{"compound": "a-InGaZnO4 with OH coverage of 6.9 nm⁻²", "system": "surface Ga atom (bonded to 4 O; 1.6 Å below the adsorbate-free surface's top heavy atom) beside the adsorbed product of the step O-ZnEt* + H2O → O-Zn(OH)* + C2H6 (earlier: ZnEt2 binds at O-H and loses Et as C2H6), coverage 0.86 per nm²", "method": "r2SCAN on r2SCAN+rVV10 geometries", "remark": "one small patch, and a learned potential made the glass; the surface is metastable, as it has a lower form; the product may have lower forms", "ground-state partial charge on Ga from Bader analysis [e]": 1.86, "q_Bader(Ga) with the core hole (hole charge included) [e]": 2.23}
{"compound": "hexagonal GaN", "system": "complex formed by a substitutional oxygen impurity at the nitrogen site and a vacant gallium site (O_N–Va_Ga), charge -2, atom: Ga with 1 O at 1.90 Å and 3 N at 1.92 to 1.95 Å, 1.9 Å from the defect", "method": "r²SCAN", "ground-state q_Bader(Ga) [e]": 1.68, "change in Ga Bader charge relative to the perfect crystal [e]": 0.07}
{"compound": "β-Ga2O3", "system": "substitutional tin impurity at the gallium site (Sn_Ga), charge +1, on the Ga site with 6 O at 1.94 to 2.07 Å, atom: Ga with 6 O at 1.92 to 2.13 Å, 3.1 Å from the defect", "method": "r²SCAN", "ground-state q_Bader(Ga) [e]": 2.00, "change in Ga Bader charge relative to the perfect crystal [e]": 0.00}